Computed values

Within BEEF-vdW, the (001) surface plane of Tl$_{2}$HgBr$_{4}$ (thallium mercury bromide) [C2/m] (7.4 Å film) (remark: doubtful: it includes the strain energy of another functional's geometry) is found to have a γ$_{surf}$ of 0.09 J/m².